Calculated properties

At the r²SCAN level, Pb4BeS4Te (I4/m) shows a m_h* (harmonic average over directions) of 0.443 m_0.
At the DFT-LDA level, ZrSn2S4Se2 (Cm) shows a m_h* (harmonic average over directions) of 0.429 m_0.
According to r²SCAN, Ca2BiI (Imma) has a m_h* (harmonic average over directions) of 0.275 m_0 and an energy difference ΔE with respect to the R-3m ordered configuration of 34.59 meV per atom.
According to rVV10, triclinic C10H4N2S2 (No. 2) has a m_h* (harmonic average over directions) of 1.743 m_0.
At the r²SCAN level, tetragonal ordered Mg0.6Hg0.4Se (No. 119) (biaxial ε_∥ = +0.75%, (001) plane) shows a m_h* (harmonic average over directions) of 0.403 m_0, a strain energy E_s of 0.390 meV per atom and a direction-averaged in-plane stress σ_ip (positive for tension) of 0.311 GPa.
At the TASK level, monoclinic C6H10O6 (No. 5) (under 6 GPa) shows a m_h* (harmonic average over directions) of 1.888 m_0.
At the rVV10 level, C18H10Cl2O2S2 (P-1) (at 2 GPa) shows a m_h* (harmonic average over directions) of 3.554 m_0.
According to PBEsol+D3(BJ), C34H20F4O2 (P-1) (at 1.5 GPa) (remark: doubtful) has a m_h* (harmonic average over directions) of 1.475 m_0.
According to SCAN+rVV10, monoclinic Ba3MoO6 (No. 12) has a m_h* (harmonic average over directions) of 1.849 m_0.
At the vdW-DF-cx level, monoclinic Cd3Zn2Se3Te2 (No. 8) (-2.25% axial strain in the [100] direction) shows a m_h* (harmonic average over directions) of 0.429 m_0.
According to AM05, tetragonal Y2ScAlN4 (No. 119) has a m_h* (harmonic average over directions) of 0.368 m_0 and a median optical excitation energy of 4.184 eV.
According to PBEsol+D3(BJ), triclinic C22H18O2 (No. 2) (under 0.5 GPa) (remark: doubtful) has a m_h* (harmonic average over directions) of 4.041 m_0.
According to DFT-LDA, perovskite KTaO3 (biaxial ε_∥ = -1%, (110) plane) (remark: doubtful) has a m_h* (harmonic average over directions) of 1.378 m_0.
At the rev-vdW-DF2 level, tetragonal CaTiO3 (No. 99) (remark: doubtful) shows a m_h* (harmonic average over directions) of 1.304 m_0.
At the r²SCAN level, HgV2O6 (Amm2) (remark: doubtful) shows a m_h* (harmonic average over directions) of 2.232 m_0.
At the AM05 level, Li2AgF3 (P-3m1) (remark: doubtful) shows a m_h* (harmonic average over directions) of 2.946 m_0.
According to rSCAN, Sc2Sb4O8BrCl (I4/mmm) has a m_h* (harmonic average over directions) of 0.716 m_0.
According to rev-vdW-DF2, SrCaBi4O8 (Cm) (remark: doubtful) has a m_h* (harmonic average over directions) of 2.209 m_0.
At the GGA-PBEsol level, orthorhombic Ga3AlPAs3 (No. 25) shows a m_h* (harmonic average over directions) of 0.152 m_0.
At the MS0 level, orthorhombic Tl2PdF3Br (No. 38) (+2.25% [001]/[100] shear strain) (remark: doubtful) shows a m_h* (harmonic average over directions) of 2.181 m_0.
At the r²SCAN level, rhombohedral SrB2PbS6 (No. 148) (remark: doubtful) shows a m_h* (harmonic average over directions) of 0.860 m_0.
At the SG4 level, PbMg5Se4Te2 (P3m1) (remark: doubtful) shows a m_h* (harmonic average over directions) of 0.518 m_0.
At the HLE17 level, orthorhombic InAlSe3 (No. 36) (remark: doubtful) shows a m_h* (harmonic average over directions) of 0.983 m_0.
At the GGA-PBEsol level, K2CuCoH6 (P-3m1) (remark: doubtful) shows a m_h* (harmonic average over directions) of 1.818 m_0.